Computed values

Q: What does r²SCAN + T-matrix and Boltzmann transport give for Fe replacing Hf (Fe_Hf) in monoclinic HfO2 (300 K, defect conc. 1E20/cm3, q = -2, 4 unpaired e⁻, relaxation-time approx., excl. free-carrier scattering) (remark: this method missed its lab check on dopants that give free carriers; the defect's scattering is probably a little low; leaves out scattering by the defect's spin or reorientation; the host's anharmonic force constants fit less well than usual)?
A: The frequency at which the cumulative κL reaches 50% of its total is 2.2 THz and the phonon MFP at 50% thermal conductivity accumulation is 38 nm.

Task: estimate the HSE06 hybrid DFT result for interstitial H near the interfaces of the ZrO2/SiO2 stack on Si(001) (1.6 Å into the amorphous ZrO2 from interface 3, the second SiO2/ZrO2 interface, bound to 1 oxygen atoms in charge +1, to 2 zirconium atoms in charge -1) (remark: one site in one model; the glass itself may hold the carrier; its depth differs with its charge; this method missed its lab check; includes rebonding).
Answer: total mass-weighted displacement, +1/-1 8.7 amu^½ Å

Q: What does r2SCAN meta-GGA give for Ni3Si (Pm-3m, #221) (L1₂, sheared along [11-2] on (111), normal and other shear stresses relaxed)?
A: The ε⊥ (normal to the slip plane) at shear strain γ = 1.4% is 0.0 % and the ε⊥ (normal to the slip plane) at shear strain γ = 3.5% is 0.1 %.

Q: What does HISS give for a substitutional Pd dopant (Pd_C) in diamond (C) (total magnetic moment 0 μB for q = +2 and 1 μB for q = +1) (remark: such values missed their lab check)?
A: The vertical optical emission energy, conduction band to defect, charge +2 before capture is 4.59 eV, the Franck-Condon photoionization energy for electron release from charge +1 is 5.21 eV, the vertical photoluminescence energy for hole capture at charge +1 is 0.81 eV and the vertical hole photoionization energy of the defect in charge state +2 is 1.43 eV.

Q: What does r²SCAN+rVV10 give for cubic zinc-blende ZnO with 16.7% of the cations substituted by Li and 16.7% by Y (cell and ions relaxed to zero stress, single Zn32Li8Y8O48 SQS cell) (remark: not checked against measurements)?
A: The cell length a is 4.598 Å.

Q: What does r²SCAN+rVV10 give for SnS2 (P-3m1) (1T polytype, in shear on (0001) along [1-100], other stresses relaxed) (remark: the indices depend on the axes' setting, which may be turned 180° about c from the usual one)?
A: The shortest Sn–S bond length at peak stress among bonds present in the unstrained crystal is 2.57 Å and the largest separation of initially neighbouring tin and sulfur atoms at the highest stress reached is 2.58 Å.

Task: estimate the r2SCAN meta-GGA result for an O atom (bonded to 3 In and 1 Zn; 3.93 Å from the defect) at an O vacancy with one H 2.3 Å away (charge -1; as H on metal; the missing O was bonded to 1 In, 2 Ga and 1 Zn; the metals nearest to the vacant site are Ga at 1.6 Å, In at 1.7 Å, Ga at 2.5 Å, Zn at 2.6 Å and In at 3.7 Å) in amorphous phase of In-Ga-Zn-O with 1:2:1 cation stoichiometry (remark: not checked against measurements; a learned potential made the glass; metals trap two of the electrons, and in HSE06 such forms are almost never as stable as charge +1; without the cell's charged background, about 0.2 eV higher per unit of positive charge; with the core hole its sign may differ).
Answer: initial-state contribution to the O 1s binding energy shift from the average over O atoms in the defect-free film 0.23 eV and ΔEB(O 1s, initial state) with respect to the same site in the defect-free cell -0.05 eV

Task: estimate the r²SCAN+rVV10 result for a free-standing (-111) film of 6 cation layers cut from monoclinic (P21/c) ZrO2 (bare, doped with 1 Nb for Zr and 1 N for O per 44 Å² cell, dopants in the outermost cation layer) (remark: this method missed its lab check).
Answer: segregation energy relative to the film centre, negative if favourable -0.445 eV per Nb

Task: estimate the HSE06 on r²SCAN geometries result for a Zn atom (bonded to 4 O at 1.89 to 2.16 Å) in amorphous phase of In-Ga-Zn-O with 2:1:3 cation stoichiometry (no defects, quench #6) (remark: such values missed their lab check; a learned potential made the glass).
Answer: ⁶⁷Zn quadrupole coupling constant (C_Q) 28.4 MHz

Q: What does LAK on r²SCAN geometries give for an O atom (neighbours In at 2.03 Å (which has 5 O), In at 2.07 Å (5 O), In at 2.10 Å (6 O); 2.58 Å from the defect) at an O vacancy with one H 4.6 Å away (charge +1; as H on metal; the missing O was bonded to 1 In and 3 Zn; the metals nearest to the vacant site are Zn at 1.9 Å, Zn at 2.3 Å, In at 2.6 Å, Zn at 2.9 Å and Ga at 3.2 Å) in amorphous InGaZnO4 generated with a cooling rate of 270 K/ps (remark: such values missed their lab check; a learned potential made the glass; includes a lasting rearrangement of the glass)?
A: The ¹⁷O quadrupole coupling C_Q (eQV_zz/h) is 4.75 MHz and the EFG tensor asymmetry is 0.32.

Q: What does HSE06 hybrid DFT give for the Y–vacancy complex (Y_Al–V_N) in 2H-AlN (charge +2, spin 1/2, about Cs symmetry, nucleus: Al with 4 N at 1.88 to 1.94 Å, 2.95 Å from the atom with the most spin, mean of 2 alike) (remark: rough, as it's sensitive to the k-mesh; the isotropic part lacks core polarization)?
A: The isotropic hyperfine parameter a for ²⁷Al is 12.3 MHz and the axial part b of the aluminum-27 hyperfine interaction (A∥ = A_iso + 2b) is 0.60 MHz.

Q: What does r²SCAN on HSE06 geometries give for the Li–Zr complex (Li_Ga–Zr_Ga) in beta-Ga2O3 (C2/m, #12) (charge 0, spin 1/2, on the Ga site with 4 O at a mean 1.84 Å and the Ga site with 6 O at a mean 2.00 Å, about C1 symmetry, nucleus: Zr with 6 O at 1.92 to 2.29 Å, part of the defect, 4.48 Å from the atom with the most spin)?
A: The quadrupole interaction constant eQV_zz/h for zirconium-91 is -51.3 MHz and the Voronoi spin population of the atom is 0.000 electrons.